First-principles data

Crystal	Case	Theory	Bader charge on a single O atom at 3.4 Å from the defect centre [e]	Bader charge on a single O atom at 3.5 Å from the defect centre [e]	Bader charge on a single O atom at 3.6 Å from the defect centre [e]	avg. Bader charge (2 Si sites, 3.7 Å from defect center) [e]	Bader charge on a single Si atom at 4.0 Å from the defect centre [e]	Bader charge on a single Si atom at 4.1 Å from the defect centre [e]
α-quartz SiO2	zirconium substitutional on silicon adjacent to sodium in an interstitial position (Zr_Si–Na_i), net charge +1 e	r2SCAN	-1.64	-1.64	-1.64	3.25	3.25	3.26